Calculated properties

AgInGeSe4 (I-4) by r2SCAN+rVV10 → shear modulus 18 GPa, Young's modulus 47 GPa
SnTi2BaO6 (P4mm, #99) by r²SCAN → shear modulus 35 GPa, Young's modulus 89 GPa
Ti2ScCsO6 (C2/m, #12) by r2SCAN+rVV10 → shear modulus 35 GPa, Young's modulus 91 GPa
Os2LiB (P6_3/mmc, #194) by r²SCAN → shear modulus 33 GPa, Young's modulus 92 GPa
LiCoC2O6 (P-31c, #163) by r²SCAN → shear modulus 54 GPa, Young's modulus 135 GPa
Mg3Ge2O9H4 (P31m, #157) by r2SCAN+rVV10 → shear modulus 27 GPa, Young's modulus 72 GPa
Zn2Tb (Imma, #74) by GGA-PBE → shear modulus 34.5 GPa, Young's modulus 88 GPa
CoNbB2 (Pnma, #62), ISPIN = 1 by r²SCAN → shear modulus 185 GPa, Young's modulus 460 GPa
L10 FePd (P4/mmm) by r²SCAN → shear modulus 73 GPa, Young's modulus 193 GPa
Fe4Ni5S8 (F-43m, #216) by r²SCAN → shear modulus 34 GPa, Young's modulus 90 GPa
KTiVO5 (Pmn21) by r2SCAN+rVV10 → shear modulus 29.3 GPa, Young's modulus 71 GPa
Sc2RbNTe2 (P4/mmm, #123) by r2SCAN+rVV10 → shear modulus 33.2 GPa, Young's modulus 80 GPa
Hf3Os3Si2As (P-6) by r²SCAN → shear modulus 116 GPa, Young's modulus 298 GPa
Rb3AgSnO5 (P-1) by r2SCAN+rVV10 → shear modulus 15 GPa, Young's modulus 40 GPa
HgSrO2 (P6_3/mmc, #194) by r²SCAN → shear modulus 14 GPa, Young's modulus 38 GPa
TaMoC (P3m1), no spin by r²SCAN → shear modulus 158 GPa, Young's modulus 398 GPa
dilithium carbonate (Li2CO3) (Cm, #8) by r2SCAN+rVV10 → shear modulus 31.5 GPa, Young's modulus 81.7 GPa
ScMn2Ga3 (P4/mmm) by r²SCAN → shear modulus 55 GPa, Young's modulus 136 GPa
Ti2Os4GaAs (P4/mmm) by r²SCAN → shear modulus 115 GPa, Young's modulus 302 GPa
Ba9P4Br6 (C2/m, #12) by r²SCAN → shear modulus 13 GPa, Young's modulus 32 GPa
AlBeNi4 (P4/mmm, #123) by r²SCAN → shear modulus 104 GPa, Young's modulus 266 GPa
SnEuLi2 (Fm-3m, #225) by r²SCAN → shear modulus 28.5 GPa, Young's modulus 67 GPa
Zn4Cu5Ni2Sc3 (R-3m, #166) by r²SCAN → shear modulus 39 GPa, Young's modulus 106 GPa
rock-salt lanthanum mononitride by r²SCAN → shear modulus 71.9 GPa, Young's modulus 183 GPa